First-principles data

LDA (VWN) run on GaAlNAs (R3m) finished: computed energy band gap = 0.00 eV